Formula, Symmetry, Case, Functional, Remark, Result
beta-trisilicon tetranitride, P63/m, "complex formed by a germanium substitutional on silicon and a phosphorus substitutional on silicon, N↑ − N↓ equivalent to 1 μB at q = 0 and 0 μB at q = -1, higher-lying local minimum at q = -1", HSE06, one charge is never the lowest (negative U); such values missed their lab check, emission FWHM at 0 K for hole capture in charge state -1 0.66 eV
C, Fd-3m, "Sn on C's site next to a vacancy of C, net spin 1 μB at charge +1 and 2 μB at charge 0", HSE06, such values missed their lab check, emission linewidth at 0 K for electron capture by the +1 charge state 0.18 eV; emission FWHM at 0 K for hole capture in charge state 0 0.17 eV
hexagonal La2O3, P-3m1, "Co on La's site, net spin 3 μB at charge -1 and 2 μB at charge -2, in a metastable form at charge -1", HISS, it has rearranged away from the named sites; the host also self-traps holes; such values missed their lab check, emission FWHM at 0 K for hole capture in charge state -2 0.47 eV
4H-carborundum, P63mc, "complex formed by a magnesium substitutional on silicon and a hydrogen interstitial defect, at the k site of Si, total magnetic moment 1 μ_B for q = 0 and 0 μ_B for q = -1", DD-r²SCAN, such values missed their lab check, emission linewidth at 0 K for electron capture by the 0 charge state 0.42 eV; emission FWHM at 0 K for hole capture in charge state -1 0.32 eV